Computed values

monoclinic gadolinium oxide
functional: DFT (r2SCAN)
density: 8.32 g/cm3
energy relative to competing phases: 21 meV atom⁻¹
cohesive energy (E_coh): 7.01 eV/atom
measured: density = 8.298 g/cm³ (monoclinic)

Ir3S8 [R-3]
functional: r²SCAN+rVV10
density: 7.62 g/cm3
energy relative to competing phases: -27 meV atom⁻¹
cohesive energy (E_coh): 4.77 eV/atom

K₃Pt₄Cd₄ [#217]
functional: DFT (r2SCAN)
density: 7.55 g/cm3
energy relative to competing phases: 193 meV atom⁻¹
cohesive energy (E_coh): 2.82 eV/atom
Fermi-level density of states: 0.24 per eV per atom

Zn₂NiSeO₆ [#15]
functional: r²SCAN+U
density: 5.75 g/cm3
energy relative to competing phases: 35 meV atom⁻¹

GdSn [#63]
functional: DFT (r2SCAN)
density: 8.11 g/cm3
energy relative to competing phases: -20 meV atom⁻¹
cohesive energy (E_coh): 4.46 eV/atom
Fermi-level density of states: 0.28 per eV per atom

LiNb₃O₈ (lithium triniobate) [#14]
functional: DFT (r2SCAN)
density: 4.99 g/cm3
energy relative to competing phases: -14 meV atom⁻¹
cohesive energy (E_coh): 6.50 eV/atom

Hf2CoAs [P21/m]
functional: DFT (r2SCAN)
density: 11.91 g/cm3
energy relative to competing phases: 23 meV atom⁻¹
cohesive energy (E_coh): 5.84 eV/atom
Fermi-level density of states: 0.51 per eV per atom

Th₅Sn₄ [#193]
functional: r²SCAN+rVV10
density: 10.22 g/cm3
energy relative to competing phases: -42 meV atom⁻¹
cohesive energy (E_coh): 5.76 eV/atom
Fermi-level density of states: 0.66 per eV per atom

Sn2TeS [P21/m]
functional: r²SCAN+rVV10
density: 5.75 g/cm3
energy relative to competing phases: 37 meV atom⁻¹
cohesive energy (E_coh): 3.49 eV/atom

PrMg₅Hg₂ [#71]
functional: DFT (r2SCAN)
density: 5.76 g/cm3
energy relative to competing phases: 7 meV atom⁻¹
Fermi-level density of states: 0.36 per eV per atom

chalcopyrite MgSnSb₂
functional: r²SCAN+rVV10
density: 4.68 g/cm3
energy relative to competing phases: 22 meV atom⁻¹
cohesive energy (E_coh): 2.91 eV/atom

CaMgSn [Pnma]
functional: DFT (r2SCAN)
density: 3.77 g/cm3
energy relative to competing phases: -90 meV atom⁻¹
cohesive energy (E_coh): 2.99 eV/atom
Fermi-level density of states: 0.04 per eV per atom